DFT results

According to DFT (r2SCAN), a (001)-oriented PtFeCa2O6 surface (P2_1/c, monoclinic) (2 O termination above FePt) has a work function of 6.1 eV.

At the DFT (r2SCAN) level, hole self-trapping in TiGe2O6 (C2/c, monoclinic) shows a trapping energy of 0.80 eV, a level above valence band of 2.46 eV, a distortion energy of 1.59 eV and a hopping barrier of 0.34 eV.

At the r²SCAN+U level, a (10-14)-oriented O3-FeNaO2 surface (O termination above NaFe) shows a filled surface states above valence top of 0.54 eV and a tensile surface stress averaged over directions of 2.0 N/m.

According to r²SCAN+rVV10, Ga2Mg2Se2S3 (P-3m1, trigonal) has a layer strain when freed of 0.0 %, a layer spacing in the crystal of 15.53 Å and a shortest contact between layers of 3.97 Å.

According to r²SCAN with HSE06 band edges, the Mg self-interstitial (Mg(i)) in MgCa2O3 (P-3m1, trigonal) (in the growth limit that most favours this defect) (remark: further charges may be stable) has a formation energy with Fermi level at valence band top (charge +2) of -3.73 eV.

According to r²SCAN with HSE06 band edges, the Bi self-interstitial (Bi(i)) in NbBiO4 (P-1, triclinic) (remark: further charges may be stable) has a zero phonon line (hole capture at charge +1) of 2.55 eV, a relaxation energy (hole capture at charge +1) of 0.74 eV, a mean phonon energy (hole capture at charge +1) of 43 meV, a classical barrier to nonradiative capture (hole capture at charge +1) of 1.10 eV, an emission peak if radiative (hole capture at charge +1) of 1.81 eV and an emission width at 300 K (hole capture at charge +1) of 0.51 eV.

At the DFT (r2SCAN) level, a (01-11)-oriented Ru2PtBa6O12Cl2 surface (P-3m1, trigonal) (O termination above Ba and BaO2Cl) shows a filled surface states above valence top of 0.26 eV and a tensile surface stress averaged over directions of 1.0 N/m.

According to DFT (r2SCAN), a (010)-oriented TiLa2CaO6 surface (P2_1/c, monoclinic) (O termination above O and LaO) has an outer atoms move out from slab middle (O) of -0.37 Å.

According to r²SCAN+rVV10, a (110)-oriented K3BP2 surface (C2/c, monoclinic) (P termination above K) has an outer atoms move out from slab middle (P) of -0.24 Å.

At the hybrid DFT (HSE06) level, a Mg-site vacancy (V(Mg)) in HgMg3Te4 (P-43m, cubic) (remark: further charges may be stable) shows a transition level above valence band (+2/0) of 0.53 eV, a transition level below conduction band (+2/0) of 1.46 eV, a transition level above valence band (0/-2) of 1.02 eV and a transition level below conduction band (0/-2) of 0.96 eV.

According to hybrid DFT (HSE06), a Cd-on-Ag antisite defect (Cd(Ag)) in InCd2AgSe4 (I-42m, tetragonal) has a transition level above valence band (+1/0) of 1.18 eV and a transition level below conduction band (+1/0) of 0.01 eV.

At the r²SCAN with HSE06 band edges level, C on the O site (C(O)) in Pt3ZnO6 (Cmmm, orthorhombic) (lattice site 8p, (x, y, z) = (0.21, 0.37, 0), equilibrated with the compound's predicted decomposition products) (remark: further charges may be stable) shows a formation energy with Fermi level in mid gap of 4.40 eV.

According to r²SCAN+rVV10, Y4As3 (R-3m, rhombohedral) has a layer thickness between outermost nuclei of 9.75 Å, a layer strain when freed of -0.2 %, a layer spacing in the crystal of 12.89 Å and a shortest contact between layers of 3.89 Å.

According to r²SCAN with HSE06 band edges, a Pt-site vacancy (V(Pt)) in pyrite-type PtP2 (Pa-3, cubic) (in the growth limit that most favours this defect) (remark: further charges may be stable) has a formation energy with Fermi level in mid gap of 4.47 eV.

At the hybrid DFT (HSE06) level, a (100)-oriented Rb3PO4 surface (Pnma, orthorhombic) (O termination above 2 Rb, from the bulk band edges) shows an ionization potential of 5.9 eV.

At the r²SCAN+rVV10 level, C18H4CuF10N2O4 (P-1, triclinic) shows a calculated least direct gap of 1.81 eV.

According to r²SCAN with HSE06 band edges, a Sb-site vacancy (V(Sb)) in Ir3Ta2MgSb3 (Cc, monoclinic) (Wyck. 4a, frac. coords. 0.24 0.08 0.76, most defect-favoring growth limit) (remark: further charges may be stable) has a formation energy with Fermi level at valence band top (charge +1) of 4.23 eV, a formation energy with Fermi level at valence band top (charge 0) of 4.43 eV, a formation energy with Fermi level at valence band top (charge -1) of 4.82 eV, a formation energy with Fermi level at valence band top (charge -2) of 5.79 eV and a formation energy with Fermi level at valence band top (charge -3) of 6.93 eV.

According to DD-RSH-CAM, a H interstitial defect (H(i)) in Cu2SiS3 (Cmc2_1, orthorhombic) has a transition level above valence band (+1/-1) of 1.33 eV and a transition level below conduction band (+1/-1) of 1.68 eV.

According to DFT (r2SCAN), the (103) surface of FeCo2Al3 (P4/mmm) (ending in FeCo2Al3 over FeCo2Al3) has an outer atoms move out from slab middle (Al) of 0.09 Å, an outer atoms move out from slab middle (Co) of -0.02 Å and an outer atoms move out from slab middle (Fe) of -0.07 Å.

According to DFT (r2SCAN), a (102)-oriented famatinite-type Cu3AsSe4 surface (Cu3AsSe4 termination above Cu3AsSe4) has a tensile surface stress averaged over directions of 0.5 N/m.

According to DFT (r2SCAN), a neutral Cd-site vacancy (V(Cd)) in Cd2GeSiP4 (I-4, tetragonal) (Wyckoff 2c, x = 0, y = 0.5, z = 0.25, cadmium-rich) has a unrelaxed formation energy of 3.53 eV.

According to r²SCAN+rVV10, a (001)-oriented Sn2Zn2Sb3As surface (C2, monoclinic) (half a layer of Sb termination above Zn) has a tensile surface stress averaged over directions of 1.3 N/m.

According to r²SCAN with HSE06 band edges, Hf vacancy in HfSnO4 (Cmmm) (in the growth that favours it most) has a formation energy with Fermi level at valence band top (charge +3) of 6.05 eV, a formation energy with Fermi level at valence band top (charge +1) of 7.50 eV, a formation energy with Fermi level at valence band top (charge 0) of 8.77 eV, a formation energy with Fermi level at valence band top (charge -1) of 10.17 eV, a formation energy with Fermi level at valence band top (charge -3) of 13.22 eV and a formation energy with Fermi level at valence band top (charge -4) of 15.41 eV.

According to DFT (r2SCAN), the Si-Si pair (Si(Y)–Si(Y)) in C-type Y2O3 (remark: the host may rearrange around Si_Y–Si_Y(0)) has a binding energy (positive if they attract) (Si_Y(-1) + Si_Y(+1) → Si_Y–Si_Y(0)) of 1.03 eV.

According to DFT (r2SCAN), Fe migration by the interstitial mechanism in Sc2O3 (bixbyite, charge +3, unpaired electrons: 5) (remark: this method missed its lab check) has a migration barrier (in all three dimensions) of 1.48 eV.

According to DFT (r2SCAN), the random-alloy phase of TiZn0.75Ir2.25 (Pm-3m, cubic) has a formation energy of -0.7 eV per atom.

At the hybrid DFT (HSE06) level, F on the Se site (F(Se)) in GeSiSe3 (C2/m, monoclinic) (on the 4i (0.31, 0, 0.12) site) shows a transition level above valence band (+1/0) of 0.76 eV, a transition level below conduction band (+1/0) of 0.78 eV, a transition level above valence band (0/-1) of 0.79 eV and a transition level below conduction band (0/-1) of 0.75 eV.

At the r²SCAN+rVV10 with HSE06 band edges level, a Sr-site vacancy (V(Sr)) in AlYSr2Te5 (Cmc2_1, orthorhombic) (Wyck. 4a, frac. coords. 0 0.12 0) (remark: further charges may be stable) shows an emission width at 300 K (electron capture at charge -1) of 0.33 eV.

According to hybrid DFT (HSE06), a Cu-site vacancy (V(Cu)) in bytízite (Cu3SbSe3) (4c (0.21, 0.25, 0.05)) has a transition level above valence band (0/-1) of 0.03 eV and a transition level below conduction band (0/-1) of 1.29 eV.

At the DFT (r2SCAN) level, a (01-12)-oriented Ru2SrO8 surface (R-3, rhombohedral) (O termination above O, Ru, O, O and Sr) shows an outer atoms move out from slab middle (O) of -0.25 Å.

At the hybrid DFT (HSE06) level, Sn(i) diffusion in ZnTe (neutral charge state) (remark: this method missed its lab check) shows a migration barrier (in all three dimensions) of 0.42 eV.

At the r²SCAN with HSE06 band edges level, a N-on-Al antisite defect (N(Al)) in Al3ScN4 (Cm, monoclinic) (Wyck. 2a, frac. coords. 0.49 0 0.49) shows a zero phonon line (hole capture at charge -1) of 2.92 eV, a relaxation energy (hole capture at charge -1) of 0.72 eV, a mean phonon energy (hole capture at charge -1) of 91 meV, a lower bound on the Huang Rhys factor (hole capture at charge -1) of 7.9, a classical barrier to nonradiative capture (hole capture at charge -1) of 1.66 eV and an emission peak if radiative (hole capture at charge -1) of 2.19 eV.